Calculated properties

## HgZnS2 (space group Cm), +3% uniaxial strain along [010], other dimensions held
r²SCAN results
mean nearest-neighbor separation: 2.429 Å
minimum first-shell coordination distance d_min of Hg: 2.531 Å
d_max from Hg to its first coordination shell: 2.582 Å